Simulation summary

Formula  Space group  Case  Functional  Remark  Result
trigonal Hf<sub>3</sub>S<sub>4</sub>Te<sub>2</sub>  #156  -  r2SCAN+D3(BJ)  -  formation energy -1.57 eV per atom
trigonal TiSi<sub>4</sub>TaC<sub>6</sub>  #156  (10-10)-plane biaxial strain: -1.2%  N12  -  average volume per atom 10.8 Å^3/atom
tetragonal Ba<sub>2</sub>Zn<sub>2</sub>As<sub>2</sub>O  #139  -  MACE-MPA-0 (machine-learned potential)  without LO-TO splitting  highest-frequency Γ mode without LO–TO splitting 288 cm⁻¹
orthorhombic AlBN<sub>2</sub>  #26  (100)-plane biaxial strain: -2.4%  RS-DDH  -  calculated band gap 6.43 eV
monoclinic ZrWSn<sub>2</sub>S<sub>8</sub>  #12  -  r2SCAN+D3(BJ)-ATM  -  D(E) averaged from about 0.4 eV below to about 0.4 eV above E<sub>F</sub> 0.362 states/eV per atom
InAl2P3  P3m1  -  PBEsol  -  average volume per atom 22.0 Å^3/atom
monoclinic ordered SiS<sub>0.5</sub>Te<sub>1.5</sub>  #8  -  PET-OMAD-S+D3(BJ) (machine-learned potential)  -  maximum phonon frequency at Γ (simulation cell) 502.2 cm⁻¹
trigonal SrMn<sub>2</sub>Cl<sub>6</sub>  #162  -  r2SCAN  doubtful  largest single-site spin moment (m<sub>max</sub>) 4.576 μB
Zr2AgGa  P4/mmm  -  HSE06  -  average volume per atom 19.2 Å^3/atom
trigonal Ba<sub>3</sub>Se<sub>2</sub>Te  #164  -  PET-OMAD-S (machine-learned potential)  -  C<sub>44</sub> 28.48 GPa; ν<sub>H</sub> 0.268; longitudinal wave speed c<sub>L</sub> in a polycrystal 3.433 km s⁻¹; polycrystalline shear wave velocity 1.932 km s⁻¹; Debye temperature (elastic) 191.4 K
Si3GeO8  Pmmm  -  r2SCAN  -  formation energy -2.59 eV per atom
tetragonal LaAgSi  #119  -  r2SCAN  doubtful  bulk resistivity × MFP, c direction 51.01 10⁻¹⁶ Ω m²
tetragonal TaNbAu  #129  -  PBEsol  -  bulk elastic modulus 206 GPa
orthorhombic InGa<sub>2</sub>P<sub>3</sub>  #25  with the lattice vectors of InGa<sub>2</sub>As<sub>3</sub>  HLE16  -  calculated band gap 0.87 eV
cubic ordered GaP<sub>0.75</sub>Sb<sub>0.25</sub>  #215  -  SOGGA11  -  average volume per atom 22.3 Å^3/atom
rhombohedral Li<sub>7</sub>TaO<sub>6</sub>  #146  uniaxial strain ∥ [0001]: -1.2%  AM05  -  strain energy per atom 0.612 meV/atom; tension-positive uniaxial stress -1.726 GPa
orthorhombic ZrAlSb<sub>2</sub>  #38  -  r2SCAN  -  D(E) averaged from about 0.2 eV below to about 0.2 eV above E<sub>F</sub> 0.271 states/eV per atom; mean Fermi speed 7.022 10⁵ m/s; directionally averaged bare plasma frequency 4.220 eV; orientation-averaged ρλ product 23.67 10⁻¹⁶ Ω m²
monoclinic TaOBr<sub>2</sub>I  #12  -  r2SCAN+D3(BJ)  -  mean Ta–neighbor distance (2 nearest neighbors) 1.925 angstrom
SrMgAgZn  R3m  -  r2SCAN  -  D(E) averaged from about 0.2 eV below to about 0.2 eV above E<sub>F</sub> 0.529 states/eV per atom; mean Fermi speed 6.590 10⁵ m/s; directionally averaged bare plasma frequency 5.535 eV; in-plane Drude plasma frequency 6.059 eV; free-carrier plasma energy in the c direction 4.300 eV; orientation-averaged ρλ product 13.46 10⁻¹⁶ Ω m²
orthorhombic HgCd<sub>2</sub>S<sub>2</sub>Se  #44  -  MS-PBEl  -  formation energy -0.43 eV per atom
Cu₃KP₂Rb₂  R3̄m, #166  -  PET-OMAD-S (machine-learned potential)  -  lowest q = 0 optical phonon frequency ν<sub>opt</sub> (minus sign if imaginary) 46.47 cm⁻¹
Tl3In2Cl2Br3  Cm  +1.2% biaxial strain in the (001) plane  HSE06  -  lowest q = 0 optical phonon frequency ν<sub>opt</sub> (minus sign if imaginary) 22.46 cm⁻¹
tetragonal BaRh<sub>2</sub>Sb<sub>2</sub>  #139  -  HISS  -  lowest q = 0 optical phonon frequency ν<sub>opt</sub> (minus sign if imaginary) 79.82 cm⁻¹
In6P3AsSb2  P3m1  -1.5% uniaxial strain along [1-100], other dimensions held  SG4  -  strain energy per atom 1.726 meV/atom; tension-positive uniaxial stress -1.346 GPa
trigonal SnPbGe<sub>2</sub>Te<sub>6</sub>  #149  (0001)-plane biaxial strain: -1%  rVV10  -  D(E) averaged from about 0.2 eV below to about 0.2 eV above E<sub>F</sub> 0.458 states/eV per atom; strain energy per atom 1.227 meV/atom; average in-plane stress (tensile positive) -0.608 GPa
orthorhombic BaSr<sub>2</sub>CaTe<sub>4</sub>  #65  -  PBEsol  -  ε(0) 12.2
tetragonal Sc<sub>4</sub>Cu<sub>4</sub>O<sub>4</sub>SSe<sub>3</sub>  #99  -  PBEsol  -  calculated band gap 1.31 eV
triclinic Zn<sub>2</sub>Hf<sub>2</sub>SO<sub>5</sub>  #1  -  MACE-MPA-0 (machine-learned potential)  -  G<sub>H</sub> 59.02 GPa; E<sub>VRH</sub> 156.5 GPa; maximum phonon frequency at Γ (simulation cell) 681.7 cm⁻¹; ν<sub>H</sub> 0.326; longitudinal wave speed c<sub>L</sub> in a polycrystal 5.493 km s⁻¹; polycrystalline shear wave velocity 2.790 km s⁻¹
ZrV5Au2  P-4m2  -  WC  doubtful: it includes the strain energy of another functional's geometry  formation energy referenced to the Pm-3n phases of V<sub>3</sub>Au and Zr<sub>3</sub>Au 56.37 meV/atom
monoclinic Ag<sub>4</sub>SiGeSe<sub>6</sub>  #8  -  PBEsol  -  lowest q = 0 optical phonon frequency ν<sub>opt</sub> (minus sign if imaginary) 22.96 cm⁻¹
monoclinic K<sub>6</sub>Hg<sub>3</sub>O  #12  pressure: 2 GPa  optPBE-vdW  -  D(E) averaged from about 0.2 eV below to about 0.2 eV above E<sub>F</sub> 0.552 states/eV per atom
Sn4SSe2Te  Pmm2  -  rev-vdW-DF2  -  average volume per atom 29.4 Å^3/atom